Crystal  Space group  Case  observed  Theory  Result
ordered Ge0.5Si0.5O2  P2_1, no. 4  -0.8% (001) biaxial strain  -  PBEsol  length of lattice vector a 4.960 Å; cell parameter along the b axis 4.997 Å; c-axis lattice parameter 7.040 Å; calculated density 3.135 g/cm3; average nearest-neighbour interatomic distance 1.666 Å; shortest center-to-vertex distance in the Ge coordination polyhedron 1.742 Å
Ba2PbSn3O9  P4/mmm, no. 123  under uniaxial strain of +3% in the [100] direction, other dimensions fixed  -  PBE  energy relative to the unstrained structure 8.631 meV/atom; σ (uniaxial, tension positive) 6.439 GPa
Fe4Co3Pd  Im-3m, no. 229  +1.5% axial strain in the [111] direction  -  SevenNet-l3i5 (machine-learned potential)  volume per atom 12.5 Å^3/atom
PbBi2SnO6  R32, no. 155  under an applied pressure of 5 GPa  -  PBEsol  volume per atom 15.6 Å^3/atom
defect chalcopyrite zinc aluminum selenide  -  -  bulk modulus = 43.7 GPa (defect chalcopyrite, second-order Birch-Murnaghan fit, high-pressure X-ray diffraction)  PET-OMAD-S (machine-learned potential)  B0 41 GPa
InGa2AlO6  Cm  -  -  PBEsol+D3(BJ)  heat of formation -2.22 eV atom⁻¹
YSc2GaN4  P4/mmm, no. 123  -0.75% (001) biaxial strain  -  PBE  energy relative to the unstrained structure 1.404 meV/atom; avg. in-plane stress (+ = tension) -2.384 GPa
tantalum disulfide (TaS2)  -  free-standing 2D crystal, at the lattice parameters of TaSe2  -  PBE  mean density of states in a window of roughly ±0.2 eV centred on EF 0.628 states/eV per atom
Pt3NiSi4  Pm, no. 6  +2% (001) biaxial strain  -  PBE  volume per atom 14.9 Å^3/atom
B2 cobalt aluminide  -  under an applied pressure of 10 GPa  CoAl (Pm-3m) at ambient pressure: melting point = 1628 °C  r2SCAN  mean density of states in a window of roughly ±0.2 eV centred on EF 0.314 states/eV per atom; temperature of fusion (T_fus) 2765 K
InVC2  R3m  -  -  B3LYP  calculated lowest direct band-gap energy E_dir 2.213 eV
zirconia (ZrO2)  P4_2/nmc, no. 137  -2.25% axial strain in the [110] direction  -  PBE  energy relative to the unstrained structure 7.356 meV/atom; σ (uniaxial, tension positive) -8.978 GPa